First-principles data

At the r²SCAN+rVV10 level, tricarbonyl(trimethylenemethane)ruthenium adsorbed on a full inhibitor layer of (dimethylamino)trimethylsilane (bound by SiMe3(NMe2) → SiC5H14N* + ½ H2; 2.0 per nm²) on clean W(110) surface (A = 1.48 nm² per cell) (remark: it binds more strongly between the inhibitors) shows a shortest distance from the molecule's C to an inhibitor's H of 2.61 Å, a height of the precursor's Ru above the undisturbed layer's top heavy atom of 1.8 Å and a net Bader charge of the adsorbed molecule of -0.03 e.

According to r²SCAN+rVV10, Mo(CO)6 adsorbed on a full inhibitor layer of trimethoxy(phenyl)silane (bound by SiPh(OMe)3 + H* → SiC8H11O2* + CH4O; 2.1 per nm²) on amorphous SiO2 film surface with an areal OH density of 4.1/nm² (A = 1.45 nm² per cell) (remark: one patch of a glass that a learned potential made; the slab has a lower form) has a shortest distance from the molecule's C to an inhibitor's H of 2.74 Å, a height of the precursor's Mo above the undisturbed layer's top heavy atom of 0.5 Å and a net Bader charge of the adsorbed molecule of -0.02 e.